DFT results

compound  space group  system  theory  remark  substitutional energy [eV]
Ge₂Sc₂Te₅  P-3m1  Mg_Sc defect, 1 out of 8  MACE-MPA-0 (machine-learned potential)  doubtful: it includes the strain energy of another functional's geometry  1.41
Al₄PAs₂Sb  R3m  Si_Sb defect, 1 out of 4  PBE+D3(BJ)  doubtful: it includes the strain energy of another functional's geometry  0.53
Mg₂ZnO₃  P2/m  Al_Zn defect, 1 out of 8  PBE+D3(BJ)  doubtful: it includes the strain energy of another functional's geometry  -1.66
Al₄P₃As  Amm2  Cd_Al defect (next to 4 P), doped at 1 in 16, biaxially strained by -1.2% in the (001) plane  DFT (LDA)  -  1.88
ScCd₃  P6₃/mmc  Ta_Sc defect, 1 out of 6  DFT-PBE  -  2.41
silver selenide (Ag₂Se)  P2₁2₁2₁  P_Se defect, 1 out of 8  SevenNet-l3i5 (machine-learned potential)  doubtful: it relaxed to a cell whose proportions differ from the given one's by over 8%  0.72
In₄N₃P  P-43m  Si_P defect, 1 out of 4  DFT (r2SCAN)  -  2.70
CaMg₃H₈  Immm  Ga_Mg defect (site 1 of 2), 1 out of 6  DFT (r2SCAN)  doubtful  2.49
copper aluminum diselenide (CuAlSe₂)  Amm2  In_Al defect, 1 out of 9  DFT (LDA)  -  0.74
epsilon-gallium telluride  P-6m2  P_Te defect (site 1 of 2), 1 out of 16  SevenNet-l3i5+D3(BJ) (machine-learned potential)  -  0.36
Cd2ZnS3  P3m1  Mn substituting for Zn, 1 in 4  rev-vdW-DF2  doubtful: it includes the strain energy of another functional's geometry  0.60
Zr₃CN₂  P-3m1  Hf_Zr defect (next to 3 C and 3 N), 1 out of 12  SevenNet-0 (machine-learned potential)  -  -0.22
Zr₂O₂TeS  P2₁  Br_S defect, 1 out of 4  DFT (r2SCAN)  doubtful: it includes the strain energy of another functional's geometry  1.37
fluorite-type cobalt disilicide  -  Cu_Co defect, 1 out of 8  DFT-PBEsol  doubtful: it includes the strain energy of another functional's geometry  1.48
Cu₂Al₃  I4/mmm  Ge_Al defect (next to 8 Al and 4 Cu), 1 out of 15  DFT-PBEsol  -  0.30
HgBa₂CuO₄  P4/mmm  Cs_Ba defect, 1 out of 8  DFT-PBEsol  -  3.31
TiSiC₂  P3m1  As_C defect (next to 1 Si and 3 Ti), at a (0001) biaxial strain of -1.5% (ordered structure's axes), site fraction 1/16  revTPSS  doubtful: it includes the strain energy of another functional's geometry  2.21
TiAu₄  C2/m  Ag_Au defect, 1 out of 24  DFT-PBEsol  -  0.23
Ge₂Si₃  P-1  Al_Si defect (next to 3 Ge and 1 Si), 1 out of 18  optB88-vdW  doubtful: it includes the strain energy of another functional's geometry  0.13
TiW₃Al₂C₂  P3m1  Ta_W defect (site 2 of 3), 1 out of 12  DFT-PBE  doubtful: it includes the strain energy of another functional's geometry  -1.09
Mg₂Ag  I4/mmm  Sn_Mg defect, 1 out of 18  DFT-PBE  doubtful: it includes the strain energy of another functional's geometry  0.34
Ga₂AlInO₆  R3  Cd_Ga defect (site 2 of 2), 1 out of 8  PBE+D3  doubtful: it includes the strain energy of another functional's geometry  3.38
HfTi₃CN  Amm2  W_Hf defect, 1 out of 4  PET-OMat-S (machine-learned potential)  -  0.39
MgIn2Se4  R-3m  Fe substituting for Mg, 1 in 4  PET-OMat-S (machine-learned potential)  doubtful: it includes the strain energy of another functional's geometry  2.76
Au₃AgIn  P3m1  Zn_In defect, 1 out of 6  DFT-PBE  doubtful  0.32
delta-hafnium nitride  -  C_N defect, 1 out of 16  DFT (r2SCAN)  doubtful: it includes the strain energy of another functional's geometry  1.07
tantalum disulfide (TaS₂)  -  Fe_Ta defect in a sheet, 1 out of 12  PET-OMat-S (machine-learned potential)  -  1.82
MoPt₂Si₃  Pmc2₁  Ga_Si defect (next to 1 Mo, 5 Pt and 2 Si), 1 out of 12  r2SCAN+SOC  doubtful: it includes the strain energy of another functional's geometry  0.14
PtNiSi₂  P4mm  Fe_Pt defect, 1 out of 8  PET-OMat-S (machine-learned potential)  -  0.36
Pb₂Ti₂P₃F₃  P2/m  Si_P defect (site 1 of 2), 1 out of 9  DFT-PBEsol  -  1.12
cubic Laves phase ScNi₂  -  Ti_Sc defect, 1 out of 8  DFT-PBEsol  -  0.57
strontium lanthanum gallate (SrLaGaO₄)  I4mm  Zn_Ga defect, 1 out of 5  SevenNet-0 (machine-learned potential)  -  1.99